Computed values

TaB2 in I41/amd by rVV10 -> calculated band gap 0.0 eV; vs experiment: TaB2 (P6/mmm): band gap = 0 eV (metallic, no gap)
tetragonal Ta2WC3(110) slab in I4/mmm, 8.8 Å thick layer by PBEsol -> calculated band gap 0.0 eV
hexagonal BaNi2Si(11-20) slab in P6_3/mmc, 10.0 Å thick layer by r²SCAN -> calculated band gap 0.0 eV
CaLa2RhO6 in R-3 by PBEsol -> calculated band gap 0.0 eV
orthorhombic Ti3Rh6SnGe2 in Immm by HSE12 -> calculated band gap 0.0 eV
Ta6Al7, (10-11) film, about 13 Å thick, with Ge for the outermost Al by HSE06 -> calculated band gap 0.0 eV
trigonal MgLaNi2Ga2(11-20) slab in P-3m1, 4.2 Å thick layer by HSE12s -> calculated band gap 0.0 eV
monoclinic Ag2BrCl3 in Pm by r2SCAN+D3(BJ) (remark: doubtful: a missing or small moment may come from starting with too little spin, or none) -> calculated band gap 0.0 eV
monoclinic Ta3WSe8 in Cm by rVV10 -> calculated band gap 0.0 eV
CaPtZnAl2 in I4mm, (100) surface, 10.3 Å film by r²SCAN -> calculated band gap 0.0 eV
SrCu2In5 in C2/m by HSE06 -> calculated band gap 0.0 eV
Cs4RhO4 in C2/m, (010) surface, 13.2 Å film by PBEsol (remark: doubtful: the gap is so narrow that the bands may be crossed or inverted) -> calculated band gap 0.1 eV
hexagonal Mn4GaC2As(11-20) slab in P-6m2, 5.8 Å thick layer by PBEsol+DMFT -> calculated band gap 0.0 eV
hexagonal MgRuAs(10-10) slab in P-62m, 5.8 Å thick layer by HSE06 -> calculated band gap 0.0 eV
tetragonal Cs2TlCl5 in I4mm by HSE06 -> calculated band gap 3.6 eV
rhombohedral Y4Ir2Pd(10-11) slab in R-3m, 12.3 Å thick layer by optB88-vdW -> calculated band gap 0.0 eV